Calculated properties

1. Ag2HgGeTe4 (I-4): HSE06 hybrid DFT complexity factor of the electrons in HSE06 0.8, electron mass in HSE06, in the lightest direction 0.05 mₑ, electron mass in HSE06, in the heaviest direction 0.05 mₑ, least vertical distance from the electrons' band to the next, near its edge, in HSE06 1.83 eV, assured complexity factor of the electrons in HSE06 0.8, assured density-of-states mass of the electrons in HSE06 0.04 mₑ
2. CdIn3AsTe4 (P1): HSE06 hybrid DFT complexity factor of the electrons in HSE06 0.9, electron mass in HSE06, in the lightest direction 0.10 mₑ, electron mass in HSE06, in the heaviest direction 0.11 mₑ, least vertical distance from the electrons' band to the next, near its edge, in HSE06 2.02 eV, assured complexity factor of the electrons in HSE06 0.9, assured density-of-states mass of the electrons in HSE06 0.10 mₑ
3. InGeSe (R-3m): HSE06 hybrid DFT complexity factor of the electrons in HSE06 0.9, electron mass in HSE06, in the lightest direction 0.08 mₑ, electron mass in HSE06, in the heaviest direction 0.10 mₑ, least vertical distance from the electrons' band to the next, near its edge, in HSE06 0.86 eV, assured complexity factor of the electrons in HSE06 0.9, assured density-of-states mass of the electrons in HSE06 0.08 mₑ
4. Zn2BeO3 (Imm2): HSE06 hybrid DFT complexity factor of the electrons in HSE06 1, electron mass in HSE06, in the lightest direction 0.34 mₑ, electron mass in HSE06, in the heaviest direction 0.35 mₑ, assured complexity factor of the electrons in HSE06 1, assured density-of-states mass of the electrons in HSE06 0.33 mₑ, mean mass of the heavier carrier in HSE06 1.199 mₑ